Simulation summary

Q: What does r2SCAN meta-GGA give for MgZnO2:Sb (space group Pmc2₁) with Sb substituting 12.5% of Zn, [Sb_Zn] = 2.6×10²¹ cm⁻³ (long-range-ordered alloy, q = 0 dopant with periodic images, r2SCAN lattice of the undoped host, site point group m, no SOC) (remark: not checked against measurements; the host is distorted throughout the cell; another form is close in energy, and other methods may prefer it)?
A: The calculated mean energy of the majority-spin Sb p level in the gap relative to the VBM is 3.03 eV, the calculated onset of the majority-spin Sb p-derived gap state above the VBM is 2.78 eV, the calculated top of the majority-spin-channel Sb p defect band in the gap, referenced to the VBM is 3.18 eV, the electron occupancy of the spin-up (majority) Sb p level in the gap is 100 % and the share on Sb of the majority-spin Sb p level in the gap is 50 %.